Simulation summary

amorphous Si3N4 with 4.3 NH2 and 4.3 NH per nm², (1,3-cyclohexadiene)(p-cymene)ruthenium adsorbed, 1.16 nm² cell, gas at 10 Pa by transition-state theory on optB88-vdW//r2SCAN+rVV10 (remark: not checked against measurements; one patch of a glass that a learned potential made; the slab has a lower form) → common logarithm of the fraction of sites occupied by the intact molecule at equilibrium at 250 °C, disregarding reactions -3.7